crystal  space group  case  theory  result
HgSe (mercuric selenide)  P3₂21  under uniaxial strain of -2.25% in the [11̄00] direction, other dimensions fixed  DFT (PBEsol)  energy relative to the unstrained cell 2.018 meV/atom; uniaxial stress, positive in tension -1.183 GPa
AlAsIn₂P₂  P3m1  under biaxial strain of -4.5% in the (0001) plane, other dimensions fixed  GFN1-xTB (tight binding)  energy relative to the unstrained cell 54.76 meV/atom; mean in-plane stress, positive in tension -8.817 GPa
InN (indium(III) nitride)  F4̄3m  under biaxial strain of +1.6% in the (001) plane, other dimensions fixed  DFT (PBEsol)  energy relative to the unstrained cell 6.206 meV/atom; mean in-plane stress, positive in tension 4.318 GPa
MgCdZn3S5  R3m  -1% biaxial strain in the (0001) plane  DFT (PBEsol)  energy relative to the unstrained cell 1.667 meV/atom; mean in-plane stress, positive in tension -1.290 GPa
Zn3S2Se  R3m  +4.5% biaxial strain in the (0001) plane  DFT (PBEsol)  energy relative to the unstrained cell 32.22 meV/atom; mean in-plane stress, positive in tension 5.732 GPa
AlCdCuS₃  Cm  biaxial ε_∥ = +1%, (001) plane  DFT (PBEsol)  energy relative to the unstrained cell 1.205 meV/atom; mean in-plane stress, positive in tension 0.960 GPa
AsFeTe  P2₁/c  under uniaxial strain of -3% in the [010] direction, other dimensions fixed  r2SCAN meta-GGA  energy relative to the unstrained cell 15.74 meV/atom; uniaxial stress, positive in tension -9.778 GPa
RbTlCuAuI4  C2  +1% uniaxial strain along [100]  HSE12s  energy relative to the unstrained cell 0.173 meV/atom; uniaxial stress, positive in tension 0.145 GPa